DFT results

An H atom (of a hydroxyl; nearest O at 0.971 and 2.51 Å; its O has Ga at 1.93 Å (which has 4 O), Ga at 2.17 Å (5 O)) at interstitial H (charge +1; as a hydroxyl; nearest metals Ga at 2.4 Å, Ga at 2.7 Å, Ga at 2.7 Å, Ga at 3.4 Å and In at 3.5 Å) in amorphous phase of In-Ga-Zn-O with 2:3:1 cation stoichiometry was studied in HSE06 on r2SCAN geometries (remark: such values missed their lab check, which had only other elements; a learned potential made the glass), where its quadrupole coupling C_Q of ²H equals 0.286 MHz and its field-gradient asymmetry η equals 0.04.

An H atom (neighbours Ga at 1.56 Å (which has 3 O); nearest O at 2.78 and 2.80 Å) at an O vacancy holding one H (charge -1; as H on metal; the missing O was bonded to 1 Ga and 3 Zn; nearest metals Ga at 1.8 Å, Zn at 2.6 Å, Zn at 2.6 Å, Zn at 2.7 Å and Ga at 2.8 Å) in amorphous Ga-Zn mixed oxide with a molar Ga-to-Zn ratio of 1:1 was studied in HSE06 on r2SCAN geometries (remark: such values missed their lab check, which had only other elements; a learned potential made the glass; metals trap two of the electrons; includes a lasting rearrangement of the glass), where its quadrupole coupling C_Q of ²H equals 0.075 MHz and its field-gradient asymmetry η equals 0.01.